The (001) surface of AcOCl in P4/nmm was studied in r2SCAN meta-GGA, where its surface formation energy equals 0.25 J/m^2.
Within r2SCAN meta-GGA, the (101) face of Al7Ga8TlAs16 in I-42m, #121 is found to have a surface formation energy of 0.72 J/m^2.